Computed values

Q: What does r2SCAN give for MoVGe3As (Cm)?
A: The mass per unit volume is 8.180 g cm⁻³, the average nearest-neighbor distance is 2.619 Å, the lattice parameter a is 8.180 Å, the cell parameter along the b axis is 4.673 Å, the lattice parameter c is 9.340 Å and the β (conventional cell) is 90.01 °.

Task: estimate the r2SCAN result for the silver indium chloride AgIn2Cl7 (R-3m).
Answer: mass per unit volume 4.051 g cm⁻³, average nearest-neighbor distance 2.636 Å, lattice parameter a 4.839 Å, lattice parameter c 35.51 Å and average Cl-site bond length (first coordination sphere) 3.012 Å

Task: estimate the r2SCAN result for HfPdNiAl (F-43m).
Answer: mass per unit volume 10.18 g cm⁻³, average nearest-neighbor distance 2.698 Å, lattice parameter a 6.231 Å and Ni-site bond length averaged over the 8 nearest neighbours 2.698 Å

Task: estimate the r2SCAN result for ordered AgNbSe0.5S2.5 (Cm) (under 3 GPa pressure).
Answer: mass per unit volume 5.637 g cm⁻³, average nearest-neighbor distance 2.433 Å and Nb-site bond length averaged over the 6 nearest neighbours 2.499 Å

Task: estimate the r2SCAN result for La3Ag4SbO4S4 (I4mm).
Answer: mass per unit volume 6.576 g cm⁻³, average nearest-neighbor distance 2.450 Å, lattice parameter a 5.667 Å, lattice parameter c 18.27 Å and La-site bond length averaged over the 4 nearest neighbours 2.423 Å

Task: estimate the PBEsol result for the calcium selenide CaSe (P63/mmc).
Answer: mass per unit volume 3.844 g cm⁻³, average nearest-neighbor distance 2.958 Å, lattice parameter a 4.045 Å, lattice parameter c 7.260 Å and Ca-site bond length averaged over the 6 nearest neighbours 2.958 Å
As measured, CaSe (Fm-3m) has a density of 3.82 g/cm³.

Q: What does HSE06 give for the tin beryllium cadmium selenide Sn2BeCd3Se6 (P3m1)?
A: The mass per unit volume is 4.977 g cm⁻³, the average nearest-neighbor distance is 2.581 Å, the lattice parameter a is 4.186 Å, the lattice parameter c is 23.25 Å and the Sn-site bond length averaged over the 4 nearest neighbours is 2.927 Å.

Q: What does r2SCAN+rVV10 give for MoGeO2 (P3m1)?
A: The mass per unit volume is 6.910 g cm⁻³, the average nearest-neighbor distance is 2.020 Å, the lattice parameter a is 2.799 Å, the lattice parameter c is 7.105 Å and the average Ge-site bond length (first coordination sphere) is 1.968 Å.

Q: What does r2SCAN give for La3RhZn3Sn2 (P-62m)?
A: The mass per unit volume is 7.290 g cm⁻³, the average nearest-neighbor distance is 2.773 Å, the lattice parameter a is 7.247 Å, the lattice parameter c is 4.774 Å and the Zn-site bond length averaged over the 6 nearest neighbours is 2.820 Å.

Q: What does r2SCAN give for the scandium nickel silicide Sc3Ni2Si4 (C2/m)?
A: The mass per unit volume is 4.343 g cm⁻³, the average nearest-neighbor distance is 2.437 Å, the lattice parameter a is 9.909 Å, the cell parameter along the b axis is 3.904 Å, the lattice parameter c is 7.524 Å and the β (conventional cell) is 106.7 °.

Task: estimate the PBEsol result for LaMnTiPb2 (I-4m2) (remark: not the ground state; doubtful).
Answer: mass per unit volume 9.090 g cm⁻³, average nearest-neighbor distance 2.884 Å, lattice parameter a 4.325 Å, lattice parameter c 12.82 Å and Pb-site bond length averaged over the 5 nearest neighbours 2.803 Å

Task: estimate the r2SCAN result for CoPO (P213).
Answer: mass per unit volume 5.606 g cm⁻³, average nearest-neighbor distance 1.803 Å, lattice parameter a 5.007 Å and O-site bond length averaged over the 4 nearest neighbours 2.003 Å